Q: What does LDA give for a parallel bilayer of MoSe2 sliding from AbA BcB to AbA CaC stacking (at +4% biaxial strain, sites lettered from the bottom, anions in capitals) (remark: not checked against measurements; the LDA lacks long-range dispersion)?
A: The interlayer binding energy is 14.19 meV/Å².

Task: estimate the rev-vdW-DF2 result for bilayer WSe2 (0° twist, sliding from AbA BcB to AbA CaC) (biaxial strain of +4%, stacking sequence read from the bottom up, capital letters denote anions) (remark: not checked against measurements; sensitive to the choice of valence shells).
Answer: interlayer binding energy 21.76 meV/Å², sliding barrier 19.42 meV per unit cell, sliding barrier per area 1.905 meV/Å² and peak interlayer shear stress 488 MPa